DFT results

reaction Ir(EtCp)(CO)2* → Ir(cyclo[C(CHCH3)CHCHCHCH])(CO)2* + H* on Ir(111)
functional: rev-vdW-DF2
remark: this method missed its lab check; an adsorbate's ring lies on the surface, and has nearly left its metal
activation energy (E_a) relative to the adsorbed reactant state: 0.57 eV

the reaction cyclo[CH2CH2CH2CHCH2CH2CHCH]* → cod* + H* on Rh(100), cod: 1,5-cyclooctadiene
functional: RPBE//rev-vdW-DF2
activation energy (E_a) relative to the adsorbed reactant state: 0.45 eV

CH3OH(a) → CH3O(a) + H(a) on the Ru(0001) surface with a preadsorbed chlorine density of 5.9 atoms/nm², surface cell area 1.02 nm²
functional: rev-vdW-DF2
remark: this method missed its lab check on clean surfaces' barriers
activation energy (E_a) relative to the adsorbed reactant state: 0.97 eV
E_a,rev (from separately adsorbed products): 0.92 eV
transition-state energy relative to that on the clean surface, both referenced to the gas phase: 0.09 eV

reaction Al(N(CH3)2)(Cp)* → Al(N(CH3)2)* + (Cp)* on Al/Cu-terminated θ-CuAl2(101)
functional: r²SCAN+rVV10//rev-vdW-DF2
remark: the same calculation in rev-vdW-DF2 missed its lab check
activation energy (E_a) relative to the adsorbed reactant state: 0.47 eV